At the hybrid DFT (HSE06) level, Te substituting for Sb in Cs2TlSb (Imm2) (1 in 9) (remark: doubtful: it includes the strain energy of another functional's geometry) shows a substitution energy of -0.90 eV. At the vdW-DF2 level, a Pb dopant on an Al site in MgAu4Zn2Al (R-3m, No. 166) (1/4 substitution) (remark: doubtful: it includes the strain energy of another functional's geometry) shows a substitution energy of 0.90 eV.